DFT results

Crystal & System & Theory & Remark & Electron barrier change ΔΦ$_{n}$ upon polarization switching (away from the electrode minus toward it) [eV] \\
\hline
short-circuited W(110)/Pca2_1-Hf$_{0.5}$Zr$_{0.5}$O$_{2}$(001)/W(110) heterostructure & 8 cation planes thick, ordered alloy, bcc W strained to fit the film, abrupt single-domain model, polarization counted from cubic fluorite, with 1/2 O removed and 1/2 F added for each outermost cation at its top interface, at the top electrode & TASK on r2SCAN+rVV10 geometries & the same calculation in r2SCAN+rVV10 missed its lab check; includes any change in the interface's bonding & -0.65 \\